* bare, unpassivated (10-10) AlN, F atom (in F4Mo; bonded to Mo, and to Al of the surface; F-Mo 2.24 Å, F-surface Al 1.78 Å) of reacted MoF6 (split into F4Mo (on Al and N) and 2 × F (on Al)), adsorbed at an areal density of 1.08/nm²: PBEsol ΔSCF on r2SCAN+rVV10 geometries (remark: its lab check passed, but had no case like this; other products may be lower) F 1s BE (vs. E_vac of the adsorbate-free surface, one-point calibration to experiment) 690.37 eV